| crystal | system | method | remark | result |
|---|---|---|---|---|
| gas-phase dissociative ionization e⁻ + InCl2(OEt) → InCl2 + OEt⁺ (rearranged) + 2 e⁻ | - | B2GP-PLYP-D3(BJ)//ωB97X-D3(BJ) | not checked against measurements | thermodynamic threshold energy at 0 K 9.21 eV |
| gas-phase reaction Hf(CH2tBu)Cl3 → HfCl3 + CH2tBu | - | ωB97M-V//PBE0-D3(BJ) | not checked against measurements | bond dissociation energy at 298 K (as an enthalpy) 312.5 kJ/mol; Gibbs free energy of reaction at 298 K and 1 bar 257 kJ/mol; Gibbs free energy of reaction at 500 K and 1 bar 217 kJ/mol; Gibbs free energy of reaction at 700 K and 1 bar 177 kJ/mol |
| hydroxylated ZrO2(-111) in the monoclinic phase, with 4.5 bridging OH/nm² | MoO2Cl2 adsorbed on a full inhibitor layer of trimethoxy(propyl)silane (bound by Si(nPr)(OMe)3 + H* → SiC5H13O2* + CH4O; 2.3 per nm²), less one molecule per cell,, 1.33 nm² supercell, gas pressure 10 Pa | transition-state theory on ωB97M-V//r2SCAN+rVV10 | not checked against measurements; with estimated vibrations | log10 of the fractional coverage of physisorbed or chemisorbed intact molecules in equilibrium with the gas at 400 °C, not counting reactions 0.0 |
| fluorinated α-phase Al2O3(0001) with 15.3 F per square nanometre | ligand transfer F* + Zn(CH3)2 → CH3* + ZnF(CH3), which hands CH3 to a top Al atom (originally bonded to 3 O and 3 F), 1.37 nm² supercell | r2SCAN+rVV10 | this method missed its lab check on barriers; a surface atom is also pulled from its site; the product has a lower form | overall energy barrier, desorption included (largest energy rise from any state to any later state) 3.49 eV |